{"formula": "alpha-SrSiO3", "sg": "C2/c", "case": "(110) surface", "xc": "r²SCAN+rVV10", "surface energy [J/m2]": 1.0}
{"formula": "Cu3BaSi2", "sg": "#12", "case": "(1 0 0) face", "xc": "DFT-r2SCAN", "work function [eV]": 2.5}
{"formula": "CuNa3F6", "sg": "#148", "case": "(11-20) face", "xc": "r²SCAN+U+rVV10", "surface energy [J/m2]": 0.6}
{"formula": "La3Co4B4N3", "sg": "I4/mmm", "xc": "DFT-r2SCAN", "magnetic moment [μB/atom]": 0.0}
{"formula": "TeSe", "sg": "P1", "xc": "r²SCAN+rVV10", "theoretical least direct gap [eV]": 0.71, "experiment": "Se0.5Te0.5 (alloy, P3121): optical gap = 0.75 eV (approximate, nominal composition, optical absorption)"}
{"formula": "ReSn7Ag16Te8S16", "sg": "#42", "xc": "r²SCAN+rVV10", "largest atomic moment [μB]": 0.44, "magnetisation [T]": 0.00, "lead of parallel spins over the best other order [meV per magnetic atom]": -1}
{"formula": "RuSb3O7", "sg": "#5", "case": "(1 1 -1) face", "xc": "HSE06, as a correction to r²SCAN+rVV10", "remark": "from the mean of two faces 1.0 eV apart; a learned potential puts a cut that couldn't be used 0.05 J/m² lower; the crystal distorts in a learned potential", "ionisation energy by HSE06 [eV]": 5.37, "electron affinity by HSE06 at the most stable face [eV]": 4.73}
{"formula": "wurtzite-derived Mg2PN3", "xc": "r²SCAN+rVV10", "density [g/cm³]": 3.14, "energy above competing phases [meV/atom]": -247, "cohesive energy [eV/atom]": 4.77}
{"formula": "Mg2Li", "sg": "#139", "xc": "DFT-r2SCAN", "magnetic moment [μB/atom]": 0.0}
{"formula": "Y6In3O", "sg": "Cmc21", "xc": "DFT-r2SCAN", "density [g/cm³]": 5.43, "energy above competing phases [meV/atom]": 105, "cohesive energy [eV/atom]": 4.46, "states at Fermi level [per eV per atom]": 0.51}
{"formula": "Ti3GeN2", "sg": "#194", "case": "(20-21) face", "xc": "DFT-r2SCAN", "surface energy [J/m2]": 1.7}
{"formula": "RhSr23Ba8O32", "sg": "#47", "xc": "PBE0", "formation energy [eV/atom]": -2.6}
{"formula": "SiTeS", "sg": "#12", "xc": "r²SCAN+rVV10", "density [g/cm³]": 3.48, "energy above competing phases [meV/atom]": 40, "cohesive energy [eV/atom]": 3.84}
{"formula": "GaHo3O6", "sg": "#36", "xc": "DFT-r2SCAN", "density [g/cm³]": 8.46, "energy above competing phases [meV/atom]": 0}
{"formula": "Y2NiZn", "sg": "P21/m", "xc": "DFT-r2SCAN", "formation energy [eV/atom]": -0.4}
{"formula": "double perovskite Ba2NiMoO6", "sg": "Fm-3m", "xc": "DFT-r2SCAN", "density [g/cm³]": 6.69, "energy above competing phases [meV/atom]": -24, "cohesive energy [eV/atom]": 5.66}
{"formula": "AgBO2", "sg": "#9", "xc": "DFT-r2SCAN", "formation energy [eV/atom]": -1.6}
{"formula": "AgSbTe2", "sg": "R-3m", "case": "(01-12) surface", "xc": "DFT-PBEsol", "surface energy [J/m2]": 0.3}
{"formula": "SnTi2PbO6", "sg": "#38", "case": "(0 0 1) face", "xc": "DFT-r2SCAN", "remark": "may be polar", "surface energy [J/m2]": 0.6}
{"formula": "Dy2CaTe4", "sg": "#10", "xc": "DFT-r2SCAN", "formation energy [eV/atom]": -1.7}
{"formula": "KGeIO6", "sg": "P312", "xc": "DFT-r2SCAN", "hole self-trapping energy [eV]": 1.057, "depth of the self-trapped hole's level [eV]": 2.90}
{"formula": "V3AsN", "sg": "#63", "case": "rich: N", "xc": "DFT-PBEsol", "surface energy of the lowest termination of the easiest face at the N-rich limit [J/m²]": 1.29, "work function of the lowest termination of the easiest face at the N-rich limit [eV]": 4.15}
{"formula": "Ga8Zn15MgO16N8", "sg": "#1", "xc": "B3LYP", "volume [Å³/atom]": 12}
{"formula": "AlZr3", "sg": "#221", "xc": "DFT-r2SCAN", "surface energy of the lowest termination of the easiest face [J/m²]": 1.77}
{"formula": "Ag3TeS", "sg": "#14", "xc": "r²SCAN+rVV10", "volume [Å³/atom]": 21}
{"formula": "PrTa3O9", "sg": "P21/m", "xc": "DFT-r2SCAN", "density [g/cm³]": 8.13, "energy above competing phases [meV/atom]": -7}
{"formula": "Pd6B", "sg": "#15", "case": "(0 0 1) face", "xc": "DFT-PBEsol", "surface energy [J/m2]": 1.6}
{"formula": "Ba2GeAs2", "sg": "#14", "xc": "DFT-r2SCAN", "formation energy [eV/atom]": -1.1}
{"formula": "Li5Sr2Pd5", "sg": "Pmmm", "case": "interstitial S", "xc": "DFT-r2SCAN", "change of the cell's net moment with one S atom added [μB]": 0.00}
{"formula": "PbK2O2", "sg": "#2", "xc": "r²SCAN+rVV10", "volume [Å³/atom]": 22}
{"formula": "Al2Pt3La", "sg": "#191", "case": "(30-31) face", "xc": "DFT-r2SCAN", "work function [eV]": 3.9}
{"formula": "In3Pd4Ti", "sg": "#139", "xc": "DFT-r2SCAN", "shear modulus [GPa]": 41, "Young's modulus [GPa]": 112}